Simulation summary

Calculations on LiSi2N3 (1 1 0) [No. 36] (13.8 Å thick film) with r2SCAN meta-GGA yield an ionization potential of 5.7 eV.
With r2SCAN meta-GGA, we obtain for HfZrSiGeO8 [No. 82] a theoretical band gap of 4.6 eV.
Calculations on Cu substituting for Zn in zinc-blende ZnSe [F-43m] (1 in 16) with GGA-PBEsol yield a substitution energy of 1.5 eV.
With GGA-PBE, we obtain for AuCuSnBi (11-20) [No. 156] (4.4 Å thick film) a surface energy of 0.5 J/m².